Computed values

Crystal	Space group	Case	Theory	Remark	Result
bare W(110)	-	H2 adsorbed on a full inhibitor layer of 3-hexyne (bound by hexyne → C6H9* + ½ H2; 3.4 per nm²), 1.48 nm² cell	r²SCAN+rVV10	this method missed its lab check on layers' densities and losses	adsorption energy of the intact molecule, negative when bound -0.45 eV
HfZrO4	Pc	C on O's site next to F on O's site, polar orthorhombic phase, Hf and Zr in alternate (001) planes, charge +1, on the O site with 2 Zr at 2.04 to 2.16 Å and 1 Hf at 2.13 Å and the O site with 2 Hf at 2.04 to 2.13 Å and 1 Zr at 2.17 Å	r2SCAN	such values missed their lab check	initial-state O 1s core-level binding energy shift relative to the pristine crystal for an atom 1.9 Å from the defect center 1.41 eV; initial-state O 1s core-level binding-energy shift relative to the perfect crystal (single atom 2.6 Å from the defect center, lower value of the 2 inequivalent sites at that distance) 0.20 eV; initial-state O 1s core-level shift (CLS, binding-energy scale) from pristine bulk for one atom in the shell 2.6 Å from the defect center, higher in value of the shell's 2 site classes 0.45 eV; initial-state O 1s core-level binding energy shift relative to the pristine crystal for an atom 3.1 Å from the defect center 0.33 eV; initial-state O 1s core-level binding energy shift relative to the pristine crystal for an atom 3.2 Å from the defect center 0.28 eV; initial-state O 1s core-level binding energy shift relative to the pristine crystal for an atom 3.3 Å from the defect center 0.01 eV